First-principles data

Task: estimate the LDA result for Li2ReCl6 in No. 148.
Answer: largest on-site spin moment 2.194 Bohr magnetons

Q: What does r2SCAN give for Hf2TiVO8 in No. 6?
A: The largest on-site spin moment is 0.728 Bohr magnetons.

Q: What does PBEsol give for substitutional tin on the molybdenum site (site 1 of 2) in ordered W0.25Mo0.75Se2 in No. 187 (1 out of 9)?
A: The largest on-site spin moment is 0.000 Bohr magnetons.

Task: estimate the PBEsol result for MgGdGa in No. 189.
Answer: largest on-site spin moment 6.971 Bohr magnetons

Task: estimate the PBE result for a two-dimensional crystal of VSe2 (remark: doubtful).
Answer: largest on-site spin moment 0.682 Bohr magnetons

Q: What does r2SCAN give for N substituting for O in PbSb2O6-type CaSb2O6 in P-31m (16.7% N) (remark: doubtful)?
A: The largest on-site spin moment is 0.710 Bohr magnetons.

Task: estimate the PBE result for a neutral missing tantalum atom in M'-YTaO4 (supercell of 24 atoms) (remark: doubtful).
Answer: largest on-site spin moment 0.639 Bohr magnetons

Q: What does r2SCAN+rVV10 give for GeCr2SiTe6 in R3?
A: The largest on-site spin moment is 3.244 Bohr magnetons.